| formula | system | method | remark | surface formation energy [J/m2] |
|---|---|---|---|---|
| rutile molybdenum(IV) oxide (001) | 8.0 Å film | PBEsol | doubtful: it includes the strain energy of another functional's geometry | 1.12 |
| hexagonal tungsten silicide (0001) | 8.8 Å film | MS2 | doubtful: it includes the strain energy of another functional's geometry | 2.25 |